{"compound": "alpha-divanadium pentoxide", "system": "carbon replacing oxygen (C_O), Wyck. 2a, frac. coords. 0.25 0.25 0.01", "method": "HSE06", "transition level above valence band (+4/+3) [eV]": 1.44, "transition level below conduction band (+4/+3) [eV]": 1.83}
{"compound": "Cr3Si-type triniobium aluminide", "system": "dilute solid solution of copper", "method": "r2SCAN", "remark": "it replaces Al; with a chemical potential of -1.05 eV for the replaced atom", "heat of solution from its element [eV]": 0.11}
{"compound": "BaBiBSe₄", "space_group": "C2/m", "method": "r2SCAN+rVV10", "nearest neighbours (B–Se) [Å]": 1.92, "nearest neighbours (Bi–Se) [Å]": 2.66, "nearest neighbours (Ba–Se) [Å]": 3.31}
{"compound": "sodium praseodymium oxide NaPrO₂", "space_group": "I4₁/amd", "system": "vacancy on the sodium sublattice (VNa)", "method": "r2SCAN with HSE06 band edges", "remark": "further charges may be stable; 4f levels left out", "transition level above valence band (0/-1) [eV]": 0.69, "transition level below conduction band (0/-1) [eV]": 4.05}
{"compound": "scheelite lutetium orthoniobate", "space_group": "I4₁/a", "system": "zirconium replacing lutetium (ZrLu)", "method": "r2SCAN with HSE06 band edges", "remark": "further charges may be stable", "emission width at 300 K (hole capture at charge 0) [eV]": 0.63}
{"compound": "Ba2HfSe2S2", "space_group": "I4/mmm", "system": "K on Ba's site", "method": "DD-RSH-CAM", "remark": "further charges may be stable", "transition level above valence band (0/-1) [eV]": 0.24, "transition level below conduction band (0/-1) [eV]": 1.49}
{"compound": "calcio-olivine (calcium orthosilicate)", "system": "lanthanum replacing calcium (LaCa), 4c site at fractional coordinates (0.22, 0.25, 0.49), growth optimized for forming this defect", "method": "r2SCAN with HSE06 band edges", "remark": "further charges may be stable", "formation energy with Fermi level at valence band top (charge +1) [eV]": -3.95}
{"compound": "chalcopyrite cadmium silicon diarsenide", "system": "hydrogen interstitial (Hᵢ)", "method": "DD-RSH-CAM", "transition level above valence band (+1/-1) [eV]": 0.97, "transition level below conduction band (+1/-1) [eV]": 0.54}
{"compound": "magnesium tin fluoride MgSn₂F₆", "space_group": "P2₁/c", "system": "(011) slab, top layer F, then F and Sn, from the bulk band edges", "method": "r2SCAN", "ionization potential [eV]": 6.46}
{"compound": "MgSi₀.₁₂₅Ge₀.₈₇₅N₂", "space_group": "Pna2₁", "system": "random substitutional alloy", "method": "r2SCAN", "mean nearest neighbour distances (Si–N) [Å]": 1.76, "mean nearest neighbour distances (Ge–N) [Å]": 1.86}
{"compound": "L12 ZrIr₃", "system": "(100) slab, top layer ZrIr, then 2 Ir and, on the other side, top layer 2 Ir, then ZrIr", "method": "r2SCAN", "mean surface energy [J/m²]": 3.09, "mean tensile surface stress averaged over directions [N/m]": 2.8}
{"compound": "ZnSnAsP", "space_group": "I2₁2₁2₁", "system": "carbon replacing phosphorus (CP)", "method": "HSE06", "transition level above valence band (0/-1) [eV]": 0.02, "transition level below conduction band (0/-1) [eV]": 1.12}
{"compound": "Sn₀.₇₃₃Y₀.₂₆₇Te", "space_group": "Fm3̄m", "system": "random substitutional alloy", "method": "r2SCAN+rVV10", "remark": "The cell didn't keep the structure that is given, since its atoms moved up to 1.8 Å from their sites and it was strained by 9%, so its values are those of a distorted form", "energy of formation [eV per atom]": -0.62}
{"compound": "Ni₂B (dinickel boride)", "space_group": "I4/mcm", "system": "dilute solid solution of aluminum", "method": "r2SCAN", "remark": "it replaces Ni; with a chemical potential of -0.31 eV for the replaced atom", "heat of solution from its element [eV]": -0.96}
{"compound": "barium strontium oxide Ba₅SrO₆", "space_group": "C2/m", "system": "migration of the oxygen vacancy, ion charge: -2, path: the easiest that leads in all three directions", "method": "r2SCAN on a learned potential's paths", "migration barrier in all three directions [eV]": 0.99}
{"compound": "hexagonal La2O3", "space_group": "P-3m1", "system": "Sr on La's site next to a vacancy of La", "method": "PBE0", "binding energy (positive if they attract) (Sr_La(-1) + v_La(-3) → Sr_La–v_La(-4)) [eV]": -0.32}
{"compound": "Cu2ZnGe0.25Sn0.75S4", "space_group": "I-42m", "system": "random alloy", "method": "r2SCAN", "volume [Å³ per atom]": 19.5}
{"compound": "barium copper scandium sulfide BaCuScS₃", "space_group": "Cmcm", "system": "(011) slab, top layer Cu, then 2 S, from the bulk band edges", "method": "r2SCAN", "electron affinity [eV]": 4.06}
{"compound": "WC-type NbN", "space_group": "P-6m2", "system": "(10-11) surface, ending in N over Nb", "method": "r2SCAN", "work function [eV]": 3.30, "measured": "NbN (phase not stated): work function = 3.92 eV"}
{"compound": "SrGa₃(BO₃)₄", "space_group": "R32", "system": "(011̄2) slab, top layer half a layer of O, then GaB, half a layer of O and O", "method": "r2SCAN", "tensile surface stress averaged over directions [N/m]": 1.8}
{"compound": "magnesium cadmium telluride MgCdTe₂", "space_group": "Cm", "system": "vacancy on the tellurium sublattice (VTe), 2a site (0.31, 0, 0.44), most favorable growth conditions for the defect", "method": "r2SCAN+rVV10 with HSE06 band edges", "formation energy with Fermi level in mid gap [eV]": 2.18}
{"compound": "La-Co-Ru-Rh compound La₈CoRuRh₂", "space_group": "P2/m", "system": "(001) slab, top layer 2 La, then CoRu and, on the other side, top layer 2 La, then 2 Rh", "method": "r2SCAN", "mean surface energy [J/m²]": 0.90, "mean tensile surface stress averaged over directions [N/m]": 0.7}
{"compound": "zinc-blende boron monoarsenide", "system": "germanium hopping between interstitial positions, doubly positive", "method": "r2SCAN", "remark": "In r2SCAN a form with the displaced host atom further from the guest, or the host further rearranged, lies up to 0.7 eV below the lowest compact form; this method missed its lab check", "migration barrier (in all three dimensions) [eV]": 1.94}
{"compound": "LaRhC2", "space_group": "P41", "method": "r2SCAN", "energy of formation [eV per atom]": -0.45}
{"compound": "melilite-type Na₂ZnV₂O₇", "system": "(100) slab, top layer NaO, then VO, from the bulk band edges", "method": "HSE06", "electron affinity [eV]": 1.85}
{"compound": "lithium manganese iron fluoride LiMnFeF₆", "space_group": "P321", "system": "(101̄0) slab, top layer half a layer of F, then half a layer of F and F, from the bulk band edges", "method": "HSE06", "ionization potential [eV]": 8.29}
{"compound": "indium aluminum arsenide In₂AlAs₃", "space_group": "I4̄m2", "method": "r2SCAN+rVV10 with HSE06 band edges", "p type limit above valence band [eV]": -0.50, "n type limit below conduction band [eV]": -0.67}
{"compound": "La₆AsTe₃S₂", "space_group": "C2/m", "system": "(010) slab, top layer La₂TeS, then La₂AsTe", "method": "r2SCAN+rVV10", "outer atoms move out from slab middle (Te) [Å]": 0.24, "outer atoms move out from slab middle (S) [Å]": -0.10, "outer atoms move out from slab middle (La) [Å]": -0.20}
{"compound": "CuAu-ordered Ga₂AsP", "space_group": "P4̄m2", "system": "(100) slab, top layer GaP, then GaAs, from the bulk band edges", "method": "HSE06", "electron affinity [eV]": 3.59}
{"compound": "Zr-Mo-Fe compound Zr₉Mo₄Fe", "space_group": "P6₃/mmc", "system": "neutral vacancy on the zirconium sublattice (VZr), Wyckoff position 12k (0.2, 0.4, 0.06), Zr-rich limit", "method": "r2SCAN", "remark": "ends as Fe on Zr's site beside a vacancy of Fe", "unrelaxed formation energy [eV]": 3.79, "change of net moment [μB]": 1.3}
{"compound": "cubic yttrium sesquioxide", "system": "oxygen interstitial (Oᵢ)", "method": "PBE0", "transition level above valence band (+2/+1) [eV]": 0.88, "transition level above valence band (+1/0) [eV]": 1.18, "transition level above valence band (0/-2) [eV]": 2.44}
{"compound": "monoclinic ZrO2", "space_group": "P21/c", "system": "N on O's site next to N on O's site", "method": "r2SCAN", "binding energy (positive if they attract) (N_O(+2) + N_O(+2) → N_O–N_O(+4)) [eV]": 3.49, "binding energy (positive if they attract) (N_O(+1) + N_O(+2) → N_O–N_O(+3)) [eV]": 3.89, "binding energy (positive if they attract) (N_O(+1) + N_O(+1) → N_O–N_O(+2)) [eV]": 3.55, "binding energy (positive if they attract) (N_O(-1) + N_O(+2) → N_O–N_O(+1)) [eV]": 2.34, "binding energy (positive if they attract) (N_O(-1) + N_O(-1) → N_O–N_O(-2)) [eV]": -0.21}